First-principles data

crystal & symmetry & method & mean atomic volume [Å³/atom] \\
\hline
Ti2AlC MAX phase & No. 194 & LDA & 13.3 \\